{"compound": "gaseous MgMe2", "system": "name: dimethylmagnesium", "method": "ωB97M-V//ωB97X-D3(BJ)", "remark": "not checked against measurements", "vertical IE [eV]": 8.77, "ionization energy (adiabatic) [eV]": 8.34}
{"compound": "CH3I adsorbed on the Al/Ni-terminated NiAl(110) surface", "method": "rev-vdW-DF2", "remark": "this method missed its lab check on binding energies", "Gibbs adsorption energy within the harmonic approximation at 200 °C and 10 Pa [eV]": 0.59, "Gibbs adsorption energy within the harmonic approximation at 300 °C and 10 Pa [eV]": 0.81, "Gibbs adsorption energy within the harmonic approximation at 400 °C and 10 Pa [eV]": 1.02}
{"compound": "amorphous In-Ga-Zn oxide (In:Ga:Zn = 3:1:2)", "system": "O atom (neighbours Ga at 1.79 Å (which has 4 O), Zn at 1.94 Å (4 O), Zn at 2.05 Å (4 O)), defect-free, quenched sample 4, 1 eV broadening, energy scale calibrated to ZnO's measured peak", "method": "r²SCAN with a full core hole", "remark": "such values missed their lab check; a learned potential made the glass", "oxygen K-edge XAS onset (0.25 Mb cross-section threshold) [eV]": 532.22, "O K-edge XAS intensity-weighted average energy (IWAE, 528–548 eV) [eV]": 538.64, "O K-edge XANES peak energy (peak 1 of 2) [eV]": 534.2, "position of the 2nd of 2 oxygen K-edge absorption peaks [eV]": 536.3}
{"compound": "HexSH adsorbed on W(110), with half a layer of O in threefold hollows (2×1)", "system": "coverage 0.88 per nm², intact", "method": "r²SCAN+rVV10", "remark": "not checked against measurements; at best metastable, as a reacted form is lower in r2SCAN+rVV10", "adsorption energy (negative if bound) [eV]": -1.65}
{"compound": "Ru(0001), with a quarter layer of O in hcp hollows (2×2)", "system": "C atom (bonded to 3 H and C; one of 3 alike) of intact adsorbed AlEt3, coverage 0.99 per nm²", "method": "PBEsol ΔSCF on r²SCAN+rVV10 geometries", "remark": "not checked against measurements", "core-level C 1s binding-energy shift (relative to C bonded to 3 H and C in gaseous AlEt3, after adding the adsorbate-free surface's work function) [eV]": -1.23}
{"compound": "one titanium atom on an unsupported, defect-free monolayer of GaSe", "method": "rev-vdW-DF2 on r²SCAN+rVV10 geometries", "remark": "the same calculation in r2SCAN+rVV10 missed its lab check; a lower state that displaces an atom of the sheet isn't counted", "E_bind at the most favourable binding site, free-atom reference, positive when bound [eV]": 2.99}
{"compound": "gaseous BCl2(OEt)", "system": "name: dichloro(ethoxy)borane", "method": "binary-encounter-Bethe (BEB) theory on Hartree-Fock orbitals with an ωB97M-V threshold", "remark": "not checked against measurements", "total electron impact ionisation cross-section at 12 eV [Å²]": 0.0719, "total electron impact ionisation cross-section at 15 eV [Å²]": 1.04, "total electron impact ionisation cross-section at 20 eV [Å²]": 3.95, "total electron impact ionisation cross-section at 30 eV [Å²]": 8.56, "total electron impact ionisation cross-section at 50 eV [Å²]": 12.7, "total electron impact ionisation cross-section at 70 eV [Å²]": 13.7}
{"compound": "InGaZnO4 in the amorphous state", "system": "O atom (bonded to 2 In and 1 Ga; 2.79 Å from the defect) at an O vacancy holding one H (charge +1; as H on metal; the missing O was bonded to 1 In, 1 Ga and 1 Zn; nearest metals In at 1.9 Å, Ga at 2.3 Å, Zn at 2.4 Å, In at 2.8 Å and In at 3.4 Å)", "method": "LAK on r²SCAN geometries", "remark": "such values missed their lab check; a learned potential made the glass", "electric quadrupole coupling constant C_Q of the O-17 nucleus [MHz]": 2.85}